SiH(NMe2)3 adsorbed on a free monolayer of h-BN, intact molecule, surface coverage 0.74 nm^-2 by r²SCAN+rVV10 (remark: not checked against measurements) → adsorption energy (negative if bound) -0.55 eV
HNEt2 adsorbed on bare Rh(111), coverage 1.01 per nm², intact by r²SCAN+rVV10 (remark: this method missed its lab check) → adsorption energy (negative if bound) -1.68 eV
acetylacetone (enol) adsorbed on hydroxylated monoclinic HfO2(-111), with 2.3 terminal OH, 2.3 bridging OH and 2.3 H2O per nm², intact molecule, surface coverage 0.76 nm^-2 by HSE06-D3//r²SCAN+rVV10 (remark: not checked against measurements; at best metastable, as a reacted form is lower in r2SCAN+rVV10) → adsorption energy (negative if bound) -1.23 eV
SF4 adsorbed on Si(111), with one H on each top Si atom, coverage 0.87 per nm², intact by HSE06-D3//r²SCAN+rVV10 (remark: not checked against measurements) → adsorption energy (negative if bound) -0.22 eV
AlF2I adsorbed on the (110) facet of Al3Ta with Al as the terminating layer by rev-vdW-DF2 (remark: this method missed its lab check) → adsorption energy (negative if bound) -2.52 eV, formation energy (against Al(s), HF(g), HI(g) and H2(g)) -5.90 eV
O3 adsorbed on amorphous Si3N4 with 4.3 NH2 and 4.3 NH per nm², coverage 0.86 per nm², intact by rev-vdW-DF2//r²SCAN+rVV10 (remark: not checked against measurements; one small patch, and a learned potential made the glass; the surface is metastable, as it has a lower form; at best metastable, as a reacted form is lower in r2SCAN+rVV10) → adsorption energy (negative if bound) -1.25 eV
trisilylamine adsorbed on dried amorphous SiO2, with strained, exposed Si and 1.4 free OH per nm², coverage 0.69 per nm², intact by HSE06-D3//r²SCAN+rVV10 (remark: the same calculation in r2SCAN+rVV10 missed its lab check; one small patch, and a learned potential made the glass; the surface is metastable, as it has a lower form; at best metastable, as a reacted form is lower in r2SCAN+rVV10) → adsorption energy (negative if bound) -1.40 eV
AlCl3 adsorbed on bare Ni(100), coverage 1.04 per nm², intact by vdW-DF2 (remark: the same calculation in r2SCAN+rVV10 missed its lab check; counts from the monomer, though the vapour can be largely dimers; at best metastable, as a reacted form is lower in r2SCAN+rVV10) → adsorption energy (negative if bound) -1.37 eV
H2O adsorbed on Si-terminated C54-TiSi2(111) by optB88-vdW//rev-vdW-DF2 (remark: the same calculation in rev-vdW-DF2 missed its lab check) → adsorption energy (negative if bound) -0.33 eV
PhMe adsorbed on Mo(110) by r²SCAN+rVV10//rev-vdW-DF2 (remark: the same calculation in rev-vdW-DF2 missed its lab check) → adsorption energy (negative if bound) -2.87 eV, formation energy (against CH4(g) and H2(g)) 4.99 eV
SiH3CH3 on CsCl-structured RuSi(110), mixed Ru/Si termination by rev-vdW-DF2 (remark: this method missed its lab check) → adsorption energy (negative if bound) -1.65 eV, formation energy (against CH4(g), SiH4(g) and H2(g)) -1.41 eV
CH3Cl adsorbate on the Al/Ir-terminated IrAl(110) facet by RPBE//rev-vdW-DF2 (remark: the same calculation in rev-vdW-DF2 missed its lab check) → adsorption energy (negative if bound) 0.16 eV, formation energy (against CH4(g), HCl(g) and H2(g)) 1.10 eV
atomic Cl adsorbed on bare hexagonal La2O3(0001), coverage 0.83 per nm² by r²SCAN+rVV10 (remark: not checked against measurements) → adsorption energy (negative if bound) -1.90 eV, adsorption energy (against half a free Cl2 molecule) -0.59 eV
N2* on PhEt-covered Ru(0001) (1.3 PhEt nm⁻²), 1.59 nm² cell, PhEt: ethylbenzene by r²SCAN+rVV10//rev-vdW-DF2 (remark: the same calculation in rev-vdW-DF2 missed its lab check on clean surfaces) → adsorption energy (negative if bound) -0.81 eV
AsH3 adsorbed on bare Co(0001), coverage 1.19 per nm², intact by r²SCAN+rVV10 (remark: this method missed its lab check; at best metastable, as a reacted form is lower in r2SCAN+rVV10) → adsorption energy (negative if bound) -1.07 eV
SiMe3(OMe) adsorbed on bare Ge(100), with buckled dimers (p(2×2)), intact molecule, surface coverage 0.78 nm^-2 by RPA@PBEsol//r²SCAN+rVV10 (remark: not checked against measurements) → adsorption energy (negative if bound) -0.84 eV
Zn(iPr)2 adsorbed on bare Cu(111), intact molecule, surface coverage 0.67 nm^-2 by r²SCAN+rVV10 (remark: this method missed its lab check; at best metastable, as a reacted form is lower in r2SCAN+rVV10) → adsorption energy (negative if bound) -1.48 eV
TaCl5 on hydroxylated α-Al2O3(0001) with 15.3 bridging OH per nm², intact molecule, surface coverage 0.73 nm^-2 by ωB97M-V//r²SCAN+rVV10 (remark: not checked against measurements; a bond of the surface opens) → adsorption energy (negative if bound) -1.45 eV
adsorbed N2 on bare Ti(0001), intact molecule, surface coverage 0.84 nm^-2 by r²SCAN+rVV10 (remark: this method missed its lab check; the slab's magnetism is unchecked; the slab's magnetism is probably much exaggerated) → adsorption energy (negative if bound) -3.86 eV
Hf(NMe2)4 adsorbed on bare TiN(100), intact molecule, surface coverage 0.86 nm^-2 by rev-vdW-DF2 (remark: the same calculation in r2SCAN+rVV10 missed its lab check) → adsorption energy (negative if bound) -2.52 eV
CH3CH(OH)CH2NCH2 adsorbed at the Ni-terminated (100) face of δ-Ni2Si, with axes b < a < c by rev-vdW-DF2 (remark: this method missed its lab check) → adsorption energy (negative if bound) -1.89 eV, formation energy (against CH4(g), NH3(g), H2O(g) and H2(g)) 3.11 eV
H2S adsorbed on bare Ag(111), coverage 0.87 per nm², intact by RPBE (remark: the same calculation in r2SCAN+rVV10 missed its lab check) → adsorption energy (negative if bound) -0.01 eV
cyclo-[C(CH2CH3)(SiH3)CHCHCHCH] on Si-terminated NiSi2(111) by rev-vdW-DF2 (remark: this method missed its lab check) → adsorption energy (negative if bound) -0.87 eV, formation energy (against CH4(g), SiH4(g) and H2(g)) 6.35 eV
adsorbed AlCl3 on bare Al(111), intact molecule, surface coverage 0.91 nm^-2 by r²SCAN+rVV10 (remark: this method missed its lab check; counts from the monomer, though the vapour can be largely dimers) → adsorption energy (negative if bound) -1.22 eV